- zinc sulphide (P3m1, no. 156), p-type carriers: HSE06 with spin–orbit coupling highest power factor over relaxation time (with a coefficient of at least 100 microvolt per K, 300 K) 7.8 ×10¹⁰ W/(m K² s)
- Ba₃CaGe₂ (Ibam, no. 72), n-type conduction: HSE06 with spin–orbit coupling highest power factor over relaxation time (300 K) 6.8 ×10¹⁰ W/(m K² s)